DFT results

PBEsol gives Ni₂Cu₂YLa (space group P-3m1) a D(E) averaged from about 0.2 eV below to about 0.2 eV above E_F of 0.671 states/eV per atom. HSEsol predicts that C₁₀H₁₄N₄NiO₁₀ (space group P-1) (remark: doubtful) has a harmonic average of the effective mass of holes over crystal directions of 3.707 m_0. LDA gives GaIn₅NAs₅ (space group Cm) (at 4 GPa) an atomic volume of 23.2 A^3/atom. LDA gives monoclinic ferrocene (C₁₀H₁₀Fe) (at 4 GPa) a calculated E_gap of 2.59 eV. r2SCAN+D3(BJ) gives SPF₃ (space group Pnma) (remark: doubtful) a harmonic average of the effective mass of holes over crystal directions of 1.599 m_0. BEEF-vdW predicts that Pd₆Fe₂V (space group Fmmm) (remark: doubtful: it includes the strain energy of another functional's geometry) has a formation energy per atom of -0.12 eV per atom. PBEsol gives ZnHgCd₄Se₆ (space group P3m1) a G_VRH of 15.83 GPa, an isotropic Young's modulus in the Voigt–Reuss–Hill (VRH) scheme of 43.24 GPa, a c11 of 74.20 GPa, a c12 of 44.49 GPa, a c13 of 38.72 GPa and a c33 of 91.33 GPa. PBEsol predicts that CuAu-type IrNb (ε_[001] = +1%, uniaxial) (remark: doubtful) has a strain-induced change in total energy of 1.410 meV atom⁻¹. PET-OMat-S (machine-learned potential) gives Na₂CsAsSe₄ (space group I-42m) a bulk modulus B of 17 GPa. PET-OMat-S+D3(BJ) (machine-learned potential) predicts that TlRhTaLi (space group F-43m) has an atomic volume of 15.7 A^3/atom. PBEsol predicts that ScBaP₂O₈ (space group P-3m1) has a cell parameter a of 5.267 Å, a c lattice constant of 7.375 Å, a ρ_calc of 3.489 g cm⁻³ and a ⟨d_NN⟩ of 1.692 Å. PBEsol gives Ir₆WTa (space group P-6m2) an atomic volume of 14.5 A^3/atom.